With hybrid DFT (HSE06), we obtain for the Ar_i defect in cubic GaAs a distance from the Ar atom to its nearest neighbour, Ga (charge 0) of 2.62 Å.